Simulation summary

Formula & Space group & Method & ΔE$_f$ [eV/atom] \\
\hline
Pb$_2$CdS$_3$ & Cmcm & LDA & -0.6 \\
Hg5S2Se2Te & R3m & r²SCAN & -0.2 \\
Ag$_2$ZnSnS$_3$Se & Cm & r²SCAN & -0.5 \\
TaV$_2$Ru$_3$Co$_3$Pt$_3$ & P-1 & r²SCAN & -0.3 \\
SrCaIr4Ge4 & Cmmm & vdW-DF-C09 & -0.6 \\
Ag3Au3O4 & R-3m & HSE06 & 0.2 \\
PbHgZn$_2$S$_4$ & R3m & HSE06 & -0.6 \\
ZrCuSiP & P4/nmm & r²SCAN & -0.8 \\